DFT results

An argon interstitial defect in monoclinic zirconium(IV) oxide was studied in DD-RSH-CAM (remark: this charge state isn't settled), where its d_min(Ar–O), q = -2 equals 2.39 angstrom. Within hybrid DFT (HSE06), an argon interstitial defect in rutile titanium(IV) oxide [P4_2/mnm, tetragonal] is found to have a d_min(Ar–O), q = 0 of 2.35 angstrom. Within hybrid DFT (HSE06), interstitial Ar in wurtzite ZnO [P63mc] is found to have a d_min(Ar–O), q = +1 of 2.18 angstrom and a d_min(Ar–Zn), q = 0 of 2.23 angstrom. Within hybrid DFT (HSE06), interstitial Ar in cubic Y2O3 [Ia-3] (remark: this charge state isn't settled) is found to have a d_min(Ar–O), q = 0 of 2.56 angstrom, a d_min(Ar–O), q = -1 of 2.53 angstrom and a d_min(Ar–O), q = -2 of 2.52 angstrom. Within DFT (r2SCAN), an argon interstitial defect in c-diindium trioxide is found to have a d_min(Ar–O), q = 0 of 2.49 angstrom. An argon interstitial defect in B-ditantalum pentoxide was studied in DFT (r2SCAN), where its d_min(Ar–O), q = 0 equals 2.33 angstrom.